Simulation summary

1. acetic acid adsorbed on α-cristobalite SiO2(101) with 4.9 F per nm², coverage 0.61 per nm², intact: RPBE-D3//r2SCAN+rVV10 (remark: not checked against measurements) adsorption energy (negative if bound) -0.40 eV